Simulation summary

hydroxylated α-cristobalite SiO<sub>2</sub>(101) (single silanols, 4.9 OH/nm²), gain peak (mostly the umbrella of CH3 bonded to Ga) in the infrared difference spectrum (after less before, reacting groups only, field normal to the surface, 20 cm-1 line width) of the step Hf-O-H* + GaMe3 → Hf-O-GaMe2* + CH4 (earlier: HfCl4 binds at O-H and loses Cl as HCl, then H2O replaces the grafted group's Cl with OH, releasing HCl (three times)), cell area 1.6 nm²; r2SCAN+rVV10 (remark: such values missed their lab check in r2SCAN+rVV10; the product may have lower forms); harmonic frequency 1217 cm-1